## surface reaction CH2NCH2_ads → CH2NCH_ads + H_ads on NiSi(111), Ni/Si termination
harmonic transition-state theory on RPBE//rev-vdW-DF2 results
200 °C forward rate constant, log10(k/s⁻¹): 1.3
300 °C forward rate constant, log10(k/s⁻¹): 3.4
400 °C forward rate constant, log10(k/s⁻¹): 4.9
log10(k_rev/s⁻¹) at 300 °C, per site at unit coverages: 4.5

## the gas-phase dissociation TiMeCl → TiCl + CH3
B2GP-PLYP-D3(BJ)//ωB97X-D3(BJ) results
remark: not checked against measurements
bond dissociation energy at 0 K: 2.70 eV

## adsorbate-free Ge(100) with p(2×2) dimer buckling, GeH4 adsorbed, 1.28 nm² cell, gas at 10 Pa
transition-state theory on r2SCAN+rVV10 results
base-10 logarithm of the equilibrium fractional coverage of the intact adsorbate at 250 °C, without reactions: -7.1

## gaseous In(MeCp)Me⁻, singlet, rearranged, anion of: methyl(methylcyclopentadienyl)indium
ωB97X-D3(BJ) results
Hirshfeld charge of the indium atom: 0.10 e

## the Σ33 (441)[1-10] symmetric tilt grain boundary in fcc Ir
r2SCAN + Landauer transport results
remark: this method missed its lab check; may include another fault beside the boundary
AR: 0.647 fΩ m²
average reflection probability R: 56.4 %
areal Landauer conductance: 0.8716 ×10¹⁵ S/m²

## amorphous In2O3, O atom (bonded to 4 In; to 3 In without the defect; 2.96 Å from the defect) at an O vacancy holding one H (charge -1; as H on metal; the missing O was bonded to 3 In; nearest metals In at 2.1 Å, In at 2.4 Å, In at 2.5 Å, In at 3.2 Å and In at 3.6 Å)
LAK on r2SCAN geometries results
remark: such values missed their lab check; a learned potential made the glass; it may ionize in a larger cell; metals trap two of the electrons, and in HSE06 such forms are almost never as stable as charge +1; includes a lasting rearrangement of the glass
nuclear quadrupole coupling constant C_Q of ¹⁷O: -4.00 MHz

## Rh [Fm-3m], Mn on Rh's site at the intrinsic stacking fault on (111)
r2SCAN results
net atomic charge of Mn from Bader analysis, site nearest the fault plane: 0.90 e
nearest-neighbor distance of Mn on the site nearest the fault plane: 2.683 Å
Bader charge on Mn in the bulk-like region far from the fault: 0.90 e
shortest bond length of Mn in the bulk-like region away from the fault: 2.68 Å
relaxation volume far from the fault: 0.0 Å³

## alpha-gallium nitride, defect pair of B replacing Ga and a native N interstitial, charge +2, spin 1/2, about Cs symmetry, nucleus: Ga with 4 N at 1.91 to 1.94 Å, 4.05 Å from the atom with the most spin
r2SCAN on HSE06 geometries results
remark: the isotropic part lacks core polarization; in a test radical the isotropic part was over 25% off the all-electron value
Fermi contact term for ⁶⁹Ga: 20.2 MHz
⁶⁹Ga anisotropic hyperfine parameter b (A∥ = a + 2b): 2.26 MHz

## O vacancy near an interface of the Hf0.5Zr0.5O2/SiO2/Si(001) stack, 0.1 Å into the amorphous SiO2 from interface 2, the first interface of SiO2 with Hf0.5Zr0.5O2, total charge 0, reaction: the O vacancy + H2 → 2 H on its cations
r2SCAN results
remark: one path at one site in one model; only H's modes are counted; not checked against measurements
zero-point energy correction to the forward activation energy, with hydrogen: -0.048 eV
zero-point vibrational energy (ZPVE) correction to the forward barrier height, deuterium case: -0.034 eV
ΔE_ZPE,rev (H): -0.037 eV
zero-point contribution to the barrier of the back reaction with deuterium: -0.026 eV
reaction-energy shift from zero-point motion for ¹H: -0.011 eV
ZPE correction to ΔE_rxn with D in place of H: -0.008 eV

## CH3CH(CH3)C(CH3)CH3* → CH3C(CH3)C(CH3)CH3* + H* on Ru(10-15)
harmonic transition-state theory on optB88-vdW//rev-vdW-DF2 results
remark: the same calculation in rev-vdW-DF2 missed its lab check on barriers
200 °C forward rate constant, log10(k/s⁻¹): 13.0
300 °C forward rate constant, log10(k/s⁻¹): 13.1
400 °C forward rate constant, log10(k/s⁻¹): 13.1
log10(k_rev/s⁻¹) at 300 °C, per site at unit coverages: 5.6

## bulk ZnCl2 crystal [Pna21], etch reaction ZnCl2(s) + 2 N2H4(g) → ZnCl2(N2H4)2(g)
ωB97M-V//r2SCAN+rVV10 results
remark: only r2SCAN+rVV10 has a lab check's verdict
overall energy of reaction per atom etched: -0.46 eV

## [Ni(H2PO4)(H2O)5]⁺(aq) + H2PO4⁻(aq) ⇌ [Ni(H2PO4)2(H2O)4](aq) + H2O, ligand, in any protonation state: phosphate
ωB97M-V/SMD//B3LYP-D4 with 12 explicit outer waters results
remark: this method missed its lab check; the method's mean absolute error on like measurements is 1.8 log units
log₁₀ K_bind (25 °C): -0.1
standard Gibbs energy of reaction (Δ_rG°) at 25 °C: 0.6 kJ/mol

## loss of H⁺ and H2O from the neutral complex [Cu(C2O4)(H2O)4] to form [Cu(C2O4)(OH)(H2O)2]⁻ in water, ligand, in any protonation state: oxalate
r2SCAN-D4/SMD//B3LYP-D4 with no outer waters and a literature proton hydration energy results
remark: the same calculation in ωB97M-V/SMD missed its lab check; the method's mean absolute error on like measurements is 4.0 log units
ionisation constant pKa at 25 °C: 8.2

## amorphous indium gallium zinc oxide with In:Ga:Zn = 1:2:1
TASK results
remark: a learned potential made the glass; not checked against measurements
average effective mass of electrons: 0.310 mₑ

## Ta(NMe2)5 adsorbed on amorphous Al2O3 with 7.2 OH per nm², coverage 0.45 per nm², intact
r2SCAN+rVV10 results
remark: partly dissociated, with a bond stretched by over 18%; one small patch, and a learned potential made the glass; the surface is metastable, as it has a lower form; at best metastable, as a reacted form is lower in r2SCAN+rVV10; a bond of the surface opens
adsorbate net charge from Bader analysis: -0.08 e
ΔE_vac on adsorption: -0.28 eV

## Sc-Al compound ScAl [Pm-3m], V_Sc–H complex, H next to 2 Al and 3 Sc
r2SCAN results
remark: not checked against measurements
vacancy trapping energy of interstitial hydrogen neglecting zero-point energy (positive when trapping is favorable): 0.11 eV
ZPE-corrected binding energy of interstitial hydrogen to the vacancy (positive for attraction): 0.09 eV

## amorphous HfO2 with 6.7 F/nm², reaction HfBr2* + 2 F* → Hf vacancy + HfF2Br2(g) at a top Hf atom (originally bonded to 5 F and 1 O), 1.19 nm² cell
rev-vdW-DF2//r2SCAN+rVV10 results
remark: not checked against measurements; a state may be metastable; one patch of a glass that a learned potential made; the surface is metastable, as it has a lower form
energy to desorb the etch product: 3.32 eV

## a-InGaZnO (In:Ga:Zn = 3:1:2), O atom (bonded to 2 In and 2 Zn; 2.68 Å from the defect) at interstitial H (charge +1; as a hydroxyl; nearest metals Zn at 2.3 Å, Zn at 2.3 Å, Zn at 2.5 Å, In at 2.6 Å and In at 2.7 Å)
r2SCAN results
remark: such values missed their lab check; a learned potential made the glass; the sign means little, as η is near 1
nuclear quadrupole coupling constant C_Q of ¹⁷O: -1.91 MHz
asymmetry parameter of the nuclear quadrupole interaction: 0.90

## Al-substituted rutile TiO2 (16-f.u. supercell, 2 Al_Ti, 1 oxygen vacancy), lowest arrangement found, (110) film clamped to the lattice of SnO2, space group P1, the ideal rutile cell's axes a ≤ b
LDA results
remark: not checked against measurements; the rutile cell can't hold a distortion that may lower it; for one orientation of the dopants; undoped rutile TiO2 comes out much too soft; includes local shifts around the defects
mean Ti polar displacement along the a axis: 0.041 Å
avg. Ti polar shift ∥ b: 0.027 Å
average polar displacement of Ti along c: 0.009 Å

## CH4* → CH3* + H* on Si-terminated TiSi(210) (b < c < a)
RPBE//rev-vdW-DF2 results
remark: the reactant is unbound in this method, so this means little
barrier height from the adsorbed reactant to the transition state: 1.30 eV

## thermal ALD of Al3Sc on Al/Sc-terminated Al3Sc(111) using ScBr3, Al(CH3)2Cl and H2 in sequence, doses: 10 Pa for 2 s then 100 Pa for 10 s then 100 Pa for 10 s, with 5 s purges
a mean-field microkinetic model on rev-vdW-DF2 (worse than guessing on published processes) results
remark: this model missed its lab check; saturation is unsure, as dense layers rebuild the surface; no growth of Al3Sc, with solid C favoured; that may be false, as this functional puts deposition too far uphill; the co-reactant alone keeps depositing its own metal; growth may be false, as a reactant would probably just condense
net Al atom uptake per ALD cycle at 300 °C: 0.00 atoms/nm²
net Sc atom uptake per ALD cycle at 300 °C: 0.00 atoms/nm²

## α-cristobalite SiO2(101) surface with 4.9 single silanol groups per nm², band of the bend of OH bonded to Hf and Zr (mixed with the Hf-O stretch of OH bonded to Hf and Zr; the lower in wavenumber of 2 such; one mode per cell) at the reacting site after the step Hf-O-H* + ZrCl4 → Hf-O-ZrCl3* + HCl (earlier: HfCl4 binds at O-H and loses Cl as HCl, then H2O replaces the grafted group's Cl with OH, releasing HCl (three times)), 1.6 nm² cell
PBEsol results
remark: not checked against measurements; the product may have lower forms; rough, from few k-points
in-plane infrared intensity I_x + I_y per cell: 54 km/mol

## ScNi4Sn [F-43m], r2SCAN structure
HSE06 results
areal ballistic conductance for transport normal to the (001) plane: 0.489 ×10¹⁵ S/m²
areal ballistic conductance for transport normal to the (110) plane: 0.525 ×10¹⁵ S/m²
areal ballistic conductance for transport normal to the (111) plane: 0.533 ×10¹⁵ S/m²

## a 6-atom Co cluster on Ti(0001), lowest heaped or upright form
PBEsol results
remark: the program warned about an electronic state; the slab's magnetism may be an artefact; the heaped form may be barely stable, or a saddle; its magnetic state differs between methods
minimum intra-cluster Co-Co bond length: 2.42 Å
d_min(Ti_surf): 2.18 Å
Σm_Hirshfeld over the cluster atoms (spin only): 2.0 μ_B
binding energy of the cluster to the surface, relative to the free cluster in the same frozen geometry (positive if bound): 18.81 eV